{"formula": "the gas-phase ligand exchange SnH3(CH3) + BH3 → SnH4 + BH2CH3", "xc": "PBE0-D3(BJ)//ωB97X-D3(BJ)", "remark": "not checked against measurements", "reaction enthalpy at 298 K [kJ/mol]": -37.6}
{"formula": "CuCl₂ (bulk)", "sg": "C2/m", "case": "etch reaction CuCl2(s) + iPrOH(g) → CuCl(OiPr)(g) + HCl(g)", "xc": "rev-vdW-DF2//r2SCAN+rVV10", "remark": "only r2SCAN+rVV10 has a lab check's verdict", "overall reaction energy per atom removed [eV]": 2.01}